AgAuSe (Cmcm)
functional: hybrid DFT (HSE06)
computed band gap: 1.27 eV

K3HgZn2Sb3 (Cmcm)
functional: hybrid DFT (HSE06)
computed band gap: 0.86 eV

YNiSi (P6_3/mmc)
functional: DFT (r2SCAN)
ρ_calc: 5.35 g/cm^3
E_compound − E_competing phases: 21 meV atom⁻¹
cohesion energy: 5.30 eV atom⁻¹
DOS at the Fermi level: 0.84 per eV per atom

PtSbS (Pmn2_1)
functional: r2SCAN, for the best-conducting or the mean polarisation
remark: above a zero of ε1 at 1.36 eV that is too damped to count
energy ħω_pl of the lowest plasma resonance (highest-conductivity or mean polarisation): 18.78 eV

MgAl2Ge2 (P-3m1)
functional: DFT (r2SCAN)
ΔHf: -0.13 eV atom⁻¹

RaGaBO4 (I-4)
functional: DFT (r2SCAN)
highest zone-centre vibrational wavenumber excluding the longitudinal-optical (LO) shift: 915 cm-1
frequency of the most intense IR-active mode: 806 cm-1
ratio of strongest-line to total infrared intensity (I_max/I_tot): 51 %
IR intensity of the strongest mode: 3164 km/mol per formula unit
total IR intensity per unit volume: 62.09 km/mol per Å³

LiNiAl2 (R-3m)
functional: DFT (r2SCAN)
magnetic moment: 0.00 μB per atom

Au3N (trigold nitride) (Pm-3m)
functional: r2SCAN, of the electrons alone, at long wavelengths
RI: 3.230
Δn: 0.000

Na2Au6In5 (Pm-3)
functional: DFT (r2SCAN)
highest zone-centre vibrational wavenumber excluding the longitudinal-optical (LO) shift: 170 cm-1
frequency of the lowest-lying optical mode: 32 cm-1
in-phase vibration frequency of Na and its periodic replicas: 145 cm-1

Au2Ga2Sb (I4/mmm), wavelength: 633, thickness: 10
functional: DFT (PBEsol)
b* value: 0.00
C*ab: 0.00
total solar absorptance of a smooth, flat surface: 24 %
T_vis (daylight, 10 nm thick film): 17 %
width of the spectral range with hyperbolic behavior: 0.00 eV
reflectance difference between polarizations at 633 nm: 20 points

Fe3CrO4(OH)4 (R3m)
functional: r2SCAN+rVV10, an upper bound
polar well depth: 22.5 meV atom⁻¹
energy barrier for polarization reversal: 22.5 meV atom⁻¹

LiSr2(BO3)F2 (P-42_1m)
functional: DFT (r2SCAN)
magnetic moment: 0.00 μB per atom

Ge2Se3Cl2 (Cm)
functional: DFT (r2SCAN)
mean atomic volume: 29.8 Å3/atom

NaAcPo2 (I4_1/amd)
functional: hybrid DFT (HSE06)
magnetic moment: 0.00 μB per atom

Li3ZrB4H (P-6m2)
functional: DFT (r2SCAN)
mean atomic volume: 11.2 Å3/atom

Ti3In (Pm-3n)
functional: DFT (PBEsol)
computed band gap: 0.00 eV

Na2ZnSnS4 (I-42m)
functional: r2SCAN+rVV10
ρ_calc: 3.58 g/cm^3
E_compound − E_competing phases: 80 meV atom⁻¹
cohesion energy: 3.42 eV atom⁻¹

K2SnSi2O7 (R-3)
functional: r2SCAN+rVV10
low-frequency dielectric constant: 8.4

ZnBe3Te4 (P-43m)
functional: r2SCAN, of the electrons alone
RI: 2.668
Δn: 0.000

HfAlB4 (P6/mmm)
functional: DFT (r2SCAN)
ΔHf: -0.48 eV atom⁻¹

RbS3 (C2)
functional: r2SCAN+rVV10
mean atomic volume: 29.7 Å3/atom

KLiSn4Te5 (I-4)
functional: DFT (PBE)
lightest principal electron mass: 0.28 m_0
effective electron mass mn* in the direction of largest mass: 0.39 m_0
electron DOS mass: 1.09 m_0
interband spacing to the next-higher band at the electron band edge: 0.30 eV
smallest vertical gap to the next band up among states near the conduction band edge: 0.16 eV
lowest hole effective mass in any crystal direction: 0.28 m_0

zinc-blende cuprous chloride
functional: hybrid DFT (HSE06)
computed band gap: 2.44 eV
experiment: band gap = 3.4 eV (zincblende)

PdPtGe2Se2 (P2_1)
functional: hybrid DFT (HSE06)
computed band gap: 0.41 eV

TaO(PO4) (tantalum oxide phosphate) (Cc)
functional: r2SCAN, of the electrons alone, at long wavelengths
RI: 1.918
Δn: 0.281

Lu2S2BrCl (Pmm2)
functional: DFT (r2SCAN)
high-frequency dielectric constant: 4.28

BiTeI (bismuth telluride iodide) (P-3m1)
functional: vdW-DF-cx
ρ_calc: 6.86 g/cm^3
experiment: BiTeI (P3m1): density = 6.91 g/cm³ (experimental density)

MoPt2 (Immm)
functional: r2SCAN, from the optical spectrum
free-carrier plasma frequency ωp: 6.07 eV

AlB2-type titanium diboride (P6/mmm)
functional: DFT (r2SCAN)
current spin polarization (I_maj − I_min)/(I_maj + I_min): 0.0 %

NaYS2 (sodium yttrium sulfide) (R-3m), temperature: 300
functional: Boltzmann equation in PET-MAD, on a structure that the potential relaxed and DFT didn't
proportion of lattice thermal conductivity due to interband phonon tunnelling at 300 K (Boltzmann transport, machine-learned interatomic potential): 2 %
fraction of the scattering of heat-carrying phonons arising from four-phonon (4ph) processes at 300 K in a Boltzmann transport calculation with a machine learning interatomic potential (MLIP): 11 %
phonon mean free path at which the normalized cumulative κL reaches 0.5 (BTE with an MLFF, T = 300 K): 18.7 nm

Y3GaC (Pm-3m)
functional: DFT (r2SCAN)
ρ_calc: 5.06 g/cm^3
E_compound − E_competing phases: 8 meV atom⁻¹
cohesion energy: 5.17 eV atom⁻¹
DOS at the Fermi level: 0.07 per eV per atom

BaScInBr6 (P2_1)
functional: hybrid DFT (HSE06)
computed band gap: 3.48 eV